Simulation summary

| Crystal | Space group | Case | Functional | Remark | Formation energy [eV atom⁻¹] |
|---|---|---|---|---|---|
| Ti$_{3}$Pd$_{2}$PtGe$_{2}$Si | Amm2, no. 38 | - | SCAN | doubtful: it includes the strain energy of another functional's geometry | -0.9 |
| RhPtCuAl$_{6}$ intermetallic | P4mm, no. 99 | - | MACE-MPA-0 (machine-learned potential) | - | -0.5 |
| CSi$_{5}$ | C222, no. 21 | - | DFT (LDA) | doubtful: it includes the strain energy of another functional's geometry | 0.2 |
| gold aluminum gallium selenide (Au$_{2}$AlGaSe$_{4}$) | I222, no. 23 | - | r2SCAN+D3(BJ) | - | -0.6 |
| Hf3PbO | Cmcm | - | DFT-PBEsol | - | -1.0 |
| Zn5CdGeO8 | Immm | - | rSCAN | - | -1.6 |
| MgCd2ZnTe4 | R3m | R3m order with 20% unlike pairs | DFT-HSE06 | - | -0.7 |
| Cu$_{2}$ZnSnS$_{3}$Se | Cc, no. 9 | - | DFT-PBEsol | - | -0.4 |
| TaZnGa2 | P4/mmm | - | optB88-vdW | doubtful: it includes the strain energy of another functional's geometry | 0.0 |
| CdHg4Se2Te3 | C2/m | - | DFT-r2SCAN | doubtful: it includes the strain energy of another functional's geometry | -0.1 |
| YRu intermetallic | Pm$\bar{3}$m, no. 221 | - | r2SCAN+D3(BJ)-ATM | - | -0.3 |
| AuAlS2 | I-42d | - | DFT-r2SCAN | - | -0.7 |
| Mg$_{2}$Ta$_{2}$Sc intermetallic | I4/mmm, no. 139 | - | DFT-r2SCAN | - | 0.2 |
| Cu$_{5}$Co$_{7}$ intermetallic | P3m1, no. 156 | - | DFT (LDA) | doubtful: it includes the strain energy of another functional's geometry | 0.1 |
| Pb$_{3}$Hg$_{4}$STe$_{6}$ | R3m, no. 160 | - | PET-OMAD-S (machine-learned potential) | - | -0.1 |
| Li$_{3}$TaS$_{3}$Te | R3m, no. 160 | - | DFT-HSE06 | - | -1.2 |
| Ir$_{2}$GeSi | P4/nmm, no. 129 | - | mBEEF | - | -0.2 |
| Cd2HgZn2Te5 | R3m | R3m order with 10% unlike pairs | PET-OMat-S (machine-learned potential) | - | -0.4 |
| niobium vanadium selenide (Nb$_{3}$VSe$_{8}$) | P$\bar{6}$m2, no. 187 | - | DFT-PBEsol | doubtful: it includes the strain energy of another functional's geometry | -0.8 |
| zinc tin telluride (Zn$_{4}$SnTe$_{5}$) | Imm2, no. 44 | - | DFT-PBEsol | - | -0.3 |
| Ga3BP2Sb2 | Cm | - | SevenNet-l3i5 (machine-learned potential) | - | -0.1 |
| Nb$_{2}$CSb MAX phase | P6$_{3}$/mmc, no. 194 | - | OFR2 | - | -0.5 |
| AcFeO6Br | P312 | - | DFT-PBEsol | doubtful | -1.4 |
| barium nickel tin germanide (BaNiSnGe$_{2}$) | I4mm, no. 107 | - | rMS-RPBEl | doubtful: it includes the strain energy of another functional's geometry | -0.4 |